Computed values

[PBEsol+DMFT] half-Heusler TiPdGe: max. long-lived d moment (PM state) = 0.034 Bohr magnetons, maximum instantaneous local moment of a d shell = 1.606 Bohr magnetons
[PBEsol+DMFT] zirconium manganese oxide Zr3MnO [Pm-3m], uniaxial strain ε = -2% along [110]: max. long-lived d moment (PM state) = 3.557 Bohr magnetons, maximum instantaneous local moment of a d shell = 3.717 Bohr magnetons
[PBEsol+DMFT] Sr2Fe2MnCoSi4 [C222]: max. long-lived d moment (PM state) = 1.425 Bohr magnetons, maximum instantaneous local moment of a d shell = 2.341 Bohr magnetons, QP mass enhancement = 2.031
[PBEsol+DMFT] manganese iridium germanide Mn2IrGe [P4/mmm]: max. long-lived d moment (PM state) = 3.229 Bohr magnetons, maximum instantaneous local moment of a d shell = 3.460 Bohr magnetons
[PBEsol+DMFT] RhIn2 [I4/mcm]: max. long-lived d moment (PM state) = 0.056 Bohr magnetons, maximum instantaneous local moment of a d shell = 1.141 Bohr magnetons, QP mass enhancement = 1.054
[PBEsol+DMFT] full-Heusler Co2FeAl, uniaxial strain ε = +0.75% along [111]: max. long-lived d moment (PM state) = 2.569 Bohr magnetons, maximum instantaneous local moment of a d shell = 2.780 Bohr magnetons
[PBEsol+DMFT] intermetallic ZrTi2CuIn2 [I4/mmm]: max. long-lived d moment (PM state) = 0.429 Bohr magnetons, maximum instantaneous local moment of a d shell = 1.713 Bohr magnetons, QP mass enhancement = 1.308
[PBEsol+DMFT] strontium chromium niobium oxide Sr2CrNbO6 [C2/m], at a pressure of 2 GPa (remark: not the ground state): max. long-lived d moment (PM state) = 2.872 Bohr magnetons, maximum instantaneous local moment of a d shell = 3.033 Bohr magnetons
[PBEsol+DMFT] WRu2Ni [P4/mmm]: max. long-lived d moment (PM state) = 0.068 Bohr magnetons, maximum instantaneous local moment of a d shell = 1.528 Bohr magnetons, QP mass enhancement = 1.208
[PBEsol+DMFT] intermetallic Ti2CuAl3 [R-3m]: max. long-lived d moment (PM state) = 0.384 Bohr magnetons, maximum instantaneous local moment of a d shell = 1.685 Bohr magnetons, QP mass enhancement = 1.299
[PBEsol+DMFT] zirconium niobium tungsten sulfide ZrNb2WS8 [P3m1]: max. long-lived d moment (PM state) = 0.263 Bohr magnetons, maximum instantaneous local moment of a d shell = 1.692 Bohr magnetons, QP mass enhancement = 1.165
[PBEsol+DMFT] cobalt silicide Co2Si3 [P-3m1]: max. long-lived d moment (PM state) = 0.060 Bohr magnetons, maximum instantaneous local moment of a d shell = 1.289 Bohr magnetons, QP mass enhancement = 1.167
[PBEsol+DMFT] Cu3Au-type MnPt3: max. long-lived d moment (PM state) = 3.956 Bohr magnetons, maximum instantaneous local moment of a d shell = 4.062 Bohr magnetons
[PBEsol+DMFT] intermetallic Ti2CoAl [F-43m]: max. long-lived d moment (PM state) = 1.178 Bohr magnetons, maximum instantaneous local moment of a d shell = 1.933 Bohr magnetons, QP mass enhancement = 1.987
[PBEsol+DMFT] intermetallic TiMoRu3Co3 [P-4m2]: max. long-lived d moment (PM state) = 0.401 Bohr magnetons, maximum instantaneous local moment of a d shell = 1.763 Bohr magnetons, QP mass enhancement = 1.412
[PBEsol+DMFT] Mn4HgSeTe4 [I-4] (remark: not the ground state): max. long-lived d moment (PM state) = 4.822 Bohr magnetons, maximum instantaneous local moment of a d shell = 4.841 Bohr magnetons
[PBEsol+DMFT] barium ruthenium antimonide BaRu2Sb2 [I4/mmm]: max. long-lived d moment (PM state) = 0.062 Bohr magnetons, maximum instantaneous local moment of a d shell = 1.446 Bohr magnetons, QP mass enhancement = 1.120
[PBEsol+DMFT] intermetallic MoAl [Cm]: max. long-lived d moment (PM state) = 0.152 Bohr magnetons, maximum instantaneous local moment of a d shell = 1.764 Bohr magnetons, QP mass enhancement = 1.114
[PBEsol+DMFT] intermetallic Ir2NiAu2 [R-3m]: max. long-lived d moment (PM state) = 0.420 Bohr magnetons, maximum instantaneous local moment of a d shell = 1.023 Bohr magnetons, QP mass enhancement = 1.624
[PBEsol+DMFT] intermetallic Ti3Au2In [P4/mmm]: max. long-lived d moment (PM state) = 0.467 Bohr magnetons, maximum instantaneous local moment of a d shell = 1.716 Bohr magnetons, QP mass enhancement = 1.467
[PBEsol+DMFT] CoAsS [P213]: max. long-lived d moment (PM state) = 0.053 Bohr magnetons, maximum instantaneous local moment of a d shell = 1.327 Bohr magnetons
[PBEsol+DMFT] intermetallic Ta3Nb2Au [P4/mmm]: max. long-lived d moment (PM state) = 0.103 Bohr magnetons, maximum instantaneous local moment of a d shell = 1.713 Bohr magnetons, QP mass enhancement = 1.034
[PBEsol+DMFT] ordered Zr0.5Ti0.5Si2 [C2/m]: max. long-lived d moment (PM state) = 0.124 Bohr magnetons, maximum instantaneous local moment of a d shell = 1.627 Bohr magnetons, QP mass enhancement = 1.053
[PBEsol+DMFT] Sc2HfVO [P4/mmm] (remark: not the ground state): max. long-lived d moment (PM state) = 1.841 Bohr magnetons, maximum instantaneous local moment of a d shell = 2.611 Bohr magnetons, QP mass enhancement = 2.616